First-principles data

When a nearest-neighbor Nb_Hf–V_Hf pair in monoclinic HfO2 (at the energy minimum of the migration path) is calculated with HSE06 (remark: a rival form or path lies close; not checked against measurements), the relaxation volume of the defect with charge -3, electron chemical potential at the VBM is 4.1 Å³ and the V_rel (q = -3, EF = CBM) is 3.9 Å³.

We ran r2SCAN+rVV10 on wurtzite Al0.67Sc0.33N with Mg on 6.25% of the cation sites and compensating vacancies on 2.08% of the N sites (stress-free, one quasi-random Al29Sc16Mg3N47 cell, single domain) and found that its e33 (clamped-ion) is -0.46 C/m², its e33^int is 3.13 C/m² and its clamped-ion C33 is 348 GPa.

We ran PBE0-D3(BJ) on r2SCAN+rVV10 geometries on the reaction Si-C + NH3 → Si-NH2 + H-C of one molecule with one Si-C bond in hydrogenated amorphous silicon-carbon alloy (a-SiC:H) with 42 at.% H (model composition Si40C44H60) (one representative site: d(Si–C) = 1.91 Å, attacked Si neighbors 4 C, leaving C neighbors 1 H + 3 Si, ∠Si–C–X = 107°, 111°, 115° from this bond) (remark: the same calculation in r2SCAN+rVV10 missed its lab check on reaction energies; the glass is a bond-switching model; other bonds change too) and found that its energy of the product minus that of the free molecule plus the empty glass is 2.46 eV.

When the gas-phase protolysis Rh(cod)Cp + HCl → Rh(cod)Cl + CpH (cod: 1,5-cyclooctadiene) is calculated with ωB97M-V//ωB97X-D3(BJ), the Eckart transmission coefficient for the highest-energy transition state at 100 °C is 1, the Eckart transmission coefficient for the highest-energy transition state at 200 °C is 1, the Eckart transmission coefficient for the highest-energy transition state at 300 °C is 1 and the Eckart transmission coefficient for the highest-energy transition state at 400 °C is 1.

We ran r2SCAN+rVV10 on a GaS monolayer on a polar single-layer CuInP2S6 substrate (√3×√3 on 1×1, 30° twist, polar layer lattice-matched by strain, its polarization P directed away from GaS, contact at its Cu-free surface) (remark: not checked against measurements) and found that its interlayer binding energy Eb is 14.94 meV Å⁻², its distance from the top atomic plane of the lower layer to the bottom atomic plane of the upper layer is 3.220 Å, its electrostatic potential difference (top vacuum minus bottom vacuum) is -0.489 V and its electron transfer to GaS from the polar layer is 0.23 ×10¹² cm⁻².

When O vacancy in a-InGaZnO4 (quench rate 270 K/ps) (168-atom cell, configuration 3, Fermi energy at the conduction band edge, ½O2 reference) is calculated with HSE06 (relaxed in HSE06) (remark: a learned potential made the glass; not checked against measurements; corrected for the glass's own relaxation), the E_form,min + E_mig (long-range), charge +2 is 3.70 eV.

When an O atom (neighbours Zn at 2.10 Å (which has 6 O), In at 2.11 Å (6 O), In at 2.20 Å (5 O), In at 2.28 Å (6 O)) in amorphous InGaZnO_x (In/Ga/Zn molar ratio 2/1/2) (no defects, quench #4, broadening = 1 eV, energy calibrated to expt. ZnO peak) is calculated with LAK with a full core hole on r2SCAN geometries (remark: not checked against measurements; a learned potential made the glass), the O K-edge XANES peak height (absolute cross section, peak 1 of 5) is 0.82 Mb, the absolute height of the 2nd of 5 peaks in the oxygen K-edge absorption spectrum is 0.79 Mb, the maximum cross-section of the 3rd of 5 peaks in the O K-edge absorption spectrum is 0.70 Mb, the O K-edge absorption cross section at the 4th of 5 peaks is 0.75 Mb and the O K-edge absorption cross section at the 5th of 5 peaks is 0.32 Mb.

When a single Ag adatom on a pseudomorphic Ag overlayer one atomic layer thick on Pt(111) is calculated with r2SCAN+rVV10 (remark: this method missed its lab check on metal adatoms; the slab's magnetism may be an artefact; the added element's arrangement is assumed), the adatom binding energy relative to the free atom (negative = bound) is -2.572 eV.